Calculated properties

When a (110) film of InP (about 8 Å thick) is calculated with r²SCAN, the electron affinity is 3.9 eV.
We ran MACE-MPA-0 (machine-learned potential) on the In_Si defect (next to 1 Nb, 9 Si, 1 Ta and 3 W) in TaNbWSi₆ (P2) (substituted fraction x = 1/24) and found that its substitution energy is 2.3 eV.
When a neutral Hf vacancy (next to 4 N) in Hf4CN2 (Cmme) (28-atom cell) is calculated with r²SCAN, the density of states within about 0.4 eV of the Fermi level is 0.371 states/eV per atom.
We ran r2SCAN+D3(BJ) on a (100) film of BaAl₄ (thickness ~9 Å, Pb replacing the outermost Al atoms) and found that its work function is 3.5 eV.
When the α-calcium fluoride(111) surface (t_film = 12.5 Å) is calculated with r²SCAN, the ionization potential is 8.5 eV. Measurements on CaF2 (Fm-3m) find an ionisation energy of 11.96 eV (printed as work function, Fermi energy plus half the gap).
When the wurtzite indium antimonide(112̄0) surface (t_film = 9.4 Å) is calculated with PBEsol, the ionization potential is 4.7 eV. As measured, InSb (F-43m) has an ionisation energy of 4.77 eV.
When the P_B defect in YRu₃B₂ (P6/mmm) (P doping level: 8.33%) is calculated with r²SCAN, the lattice constant a is 5.508 Å, the lattice constant c is 3.040 Å, the mean distance from the doped site to its 6 nearest neighbours is 2.280 Å and the change in volume per atom is 1.643 %.
When the anatase-type zirconia(001) surface (t_film = 5.3 Å) is calculated with SCAN, the ionization potential is 6.2 eV.
We ran r²SCAN on RuCoAl₄ (R3̄m) and found that its density of states within about 0.4 eV of the Fermi level is 0.487 states/eV per atom.
We ran MACE-MPA-0 (machine-learned potential) on the TaMn₂Al(110) surface (Fm3̄m) (t_film = 4.2 Å) and found that its surface energy is 2.2 J/m2.
We ran optB86b-vdW on LiZnPTeSe3 (P1) (remark: doubtful: it includes the strain energy of another functional's geometry) and found that its formation energy is -0.4 eV/atom.
When the (010) surface of IrPtGe2 (Pmc21) (12.5 Å film) is calculated with PBEsol, the density of states within about 0.2 eV of the Fermi level is 0.230 states/eV per atom.
We ran HSEsol on LaYAl₂O₆ (R32) and found that its calculated band gap is 6.2 eV.
We ran PBE on the neutral V_Ti defect in TaTiB₄ (P6/mmm) (24-atom simulation cell, with respect to the elemental phases) (remark: doubtful: it includes the strain energy of another functional's geometry) and found that its formation energy is 3.4 eV.
When Co₆Ni₂SiGe₃ (Pm) is calculated with r²SCAN, the density of states within about 0.4 eV of the Fermi level is 0.589 states/eV per atom, the spin polarisation near the Fermi level is -31.20 %, the largest spin moment on one atom is 1.263 μB and the energy of mixing from Co3NiGe2 and Co3NiSi2 in the Pm structure is 8.567 meV/atom.
When the P_O defect (4-fold site) in Sr₂HfTiO₆ (I4/m) (substituted fraction x = 1/24) is calculated with PBE, the lattice constant a is 5.800 Å, the lattice constant c is 8.078 Å, the mean distance from the doped site to its 2 nearest neighbours is 2.421 Å and the change in volume per atom is 4.404 %.
When eta2-AlCu is calculated with r²SCAN, the density of states within about 0.2 eV of the Fermi level is 0.196 states/eV per atom.
We ran SCAN on AlInGa₂S₆ (R3) and found that its hole mass (harmonic mean over directions) is 0.622 m_e.
We ran PBE+D3(BJ) on a sheet of TaMoSe4 (Cm) (1 layer) and found that its work function is 5.4 eV.
We ran PBE on the (100) face of barium disulfide (BaS₂) (Cmmm) (t_film = 10.8 Å) and found that its surface energy is 0.9 J/m2.
When a (0001) film of silicon nitride (Si₃N₄) (with a thickness of about 7 Å) is calculated with HSE06@PBE, the calculated band gap is 3.3 eV.
We ran PET-OMat-S+D3(BJ) (machine-learned potential) on the (110) surface of thortveitite (Sc2Si2O7) (C2/m) (15.2 Å film) and found that its surface energy is 1.1 J/m2.
When InTe (Fm-3m) is calculated with LDA, the density of states within about 0.4 eV of the Fermi level is 0.398 states/eV per atom.
When the Ge_Si defect (site 1 of 3) in ordered Sn₀.₅Si₀.₅C (P3m1) (substituted fraction x = 1/9) is calculated with PBEsol, the lattice constant a is 3.333 Å, the lattice constant c is 16.41 Å, the mean distance from the doped site to its 4 nearest neighbours is 2.052 Å and the change in volume per atom is 0.700 %.